Computed values

| formula | case | theory | remark | net growth per cycle of molybdenum at a deposition temperature of 400 °C [atoms/nm²] |
|---|---|---|---|---|
| thermal atomic layer deposition of Mo on Mo(110) from Mo(C₆H₆)(CO)₃ and CH₃CH(CH₃)OH, with Mo(C₆H₆)(CO)₃ dosed first | doses: 10 Pa for 2 s then 100 Pa for 10 s, with 5 s purges | a mean-field microkinetic model on RPBE//rev-vdW-DF2 (worse than guessing on published processes) | this model missed its lab check; the model has no sink for the precursor's carbon, so any that stays limits growth; no growth of Mo, with solid C favoured; that may be false, as this functional puts deposition too far uphill; the precursor alone deposits more if its residues can form a compound; not yet steady | 0.13 |